DFT results

## PrCoSi (P4/nmm)
r2SCAN, with faces that a learned potential relaxed and DFT didn't results
energy of formation of a 5 nm nanocrystal based on surface slabs optimised with an ML potential instead of DFT: -0.420 eV per atom